Calculated properties

K3Na9BiNb3O16 (space group R3m) was studied in DFT (r2SCAN), where its average volume per atom equals 13.9 Å³/atom. monoclinic NbMo₂O₈ (space group Cm) was studied in r2SCAN+rVV10, where its E_f equals -2.35 eV per atom. Pr2Si2S7 (space group P21/c) was studied in DFT (r2SCAN), where its bulk modulus K equals 36 GPa. Within DFT (PBEsol), the (100) surface of SrSc2O4 (space group Fd-3m) (remark: may be polar) is found to have a surface formation energy of 1.45 J m⁻². The (0001) surface of Ni3Cu2 (space group R-3m) was studied in DFT (r2SCAN) (remark: on (0001), next to Cu), where its kinetic barrier to dissociation of surface-bound H₂O with the r2SCAN meta-GGA equals 1.26 eV, its kinetic barrier to dissociative adsorption of H₂O gas with the r2SCAN meta-GGA equals 1.00 eV, its r2SCAN energy of H₂O fragments coadsorbed on neighboring sites equals 0.12 eV and its r2SCAN transition-state energy for H₂O dissociation equals 1.00 eV. Within r2SCAN, against HSE06's band edges, a Se substitutional on Br (Se_Br) in orthorhombic ordered LiMg₀.₂₅Cd₀.₅Zn₀.₂₅TeBr (space group Pmc2₁) is found to have a dopant acceptor level above the VBM of 0.16 eV and a depth of the deepest CTL from the closest band edge of 0.16 eV. Within r2SCAN+rVV10, Sr3Hg12TeS14 (space group C2) is found to have a density ρ of 7.01 g/cm3, an E_hull (compound itself excluded from the hull) of 33 meV per atom and a cohesive energy per atom of 2.66 eV per atom. Within DFT (r2SCAN), hexagonal Zr₃Mn₃Sn₂Si (space group P-62m) is found to have a site magnetic moment (max.) of 3.53 Bohr magnetons, a saturation magnetisation μ_0M_s of 0.59 T, a spin polarization ratio at the Fermi energy (absolute value) of 9 % and a min(E_non-FM) − E_FM of 82 meV per magnetic atom. tetragonal Cu₂NiAl (space group P4/mmm) was studied in DFT (r2SCAN), where its shear elastic modulus equals 60 GPa and its modulus of elasticity equals 160 GPa. RbScZr2O6 (space group P-31m) was studied in DFT (r2SCAN), where its shear elastic modulus equals 29 GPa and its modulus of elasticity equals 73 GPa. Within r2SCAN+rVV10, orthorhombic BaLa₂Sn₂Se (space group Pmmn) is found to have a density ρ of 6.10 g/cm3, an E_hull (compound itself excluded from the hull) of 20 meV per atom, a cohesive energy per atom of 4.79 eV per atom and a DOS at E_F of 0.55 per eV per atom. Within DFT (r2SCAN), monoclinic KNa₃Nb₂SbAsO₁₂ (space group C2/m) is found to have an average volume per atom of 13.3 Å³/atom.